First-principles data

When ordered Cd0.25Hg0.25Zn0.5Se (P3m1, no. 156) (on the lattice of CdHgZn2S4) is calculated with TM (remark: doubtful: the cell isn't fully relaxed), the calculated energy band gap is 0.65 eV.

When CuPSe (Pmn21, no. 31) is calculated with GGA-PBEsol, the calculated energy band gap is 0.00 eV.